Computed values

When a 2D slab of VNb3Te8 [R-3m, #166] (2 ML) is calculated with HSE06+D3(BJ) (remark: not the ground state), the theoretical band gap is 0.00 eV.
We ran r2SCAN+D3(BJ)-ATM on BaSr2RhO5 [Immm] and found that its theoretical band gap is 0.00 eV.
We ran LDA on a 2D slab of PtSnTiS6 [R3, #146] (2 ML) (remark: doubtful: the cells may differ in a second way, such as a distortion that only some of them made, so their differences needn't come from the stated change) and found that its theoretical band gap is 0.76 eV.
We ran HSE06 on GaAl2Cd3As3Se3 [Cm, #8] and found that its theoretical band gap is 1.69 eV.
When a (100) surface slab of iridium monoboride (IrB) (approximately 8 Å thick, with Pt on the outermost Ir sites) is calculated with HSE03, the theoretical band gap is 0.00 eV.
We ran HSEsol on a (101) surface slab of InZn2Hf3 (film thickness ca. 12 Å, Miller indices {301} in the underlying tetragonal lattice, Al substitution at the outermost Zn positions) and found that its theoretical band gap is 0.00 eV.
When the Co3Mo (100) surface [Pmmn, #59] (8.0 Å thick film) is calculated with r2SCAN+rVV10 (remark: doubtful), the theoretical band gap is 0.00 eV.
When the (101) surface of LaPd4In2 [I4/mmm] (13.1 Å film) is calculated with HSE06, the theoretical band gap is 0.00 eV.
We ran N12-SX on the AlInSc (11-20) surface [P-6m2, #187] (9.3 Å thick film) and found that its theoretical band gap is 0.00 eV.
When the (010) surface of In3NAsSb [Cm] (6.1 Å film) is calculated with r²SCAN, the theoretical band gap is 0.80 eV.
When the (010) surface of TiFeSi [Pnma] (5.8 Å film) is calculated with GGA-PBEsol, the theoretical band gap is 0.00 eV.
When the Cr2ScYO8 (100) surface [I-4m2, #119] (3.5 Å thick film) is calculated with HSE06 (remark: doubtful), the theoretical band gap is 1.84 eV.
We ran HSE06 on NiCoMn2 [I-4m2, #119] and found that its theoretical band gap is 0.00 eV.
When InMg5 [R32, #155] is calculated with WC, the theoretical band gap is 0.00 eV.
When the Sn2Mg2Sr (100) surface [P4/nmm, #129] (7.1 Å thick film) is calculated with HISS+SOC, the theoretical band gap is 0.39 eV.
We ran HSE06 on K2H2SSe [P-1, #2] and found that its theoretical band gap is 4.08 eV.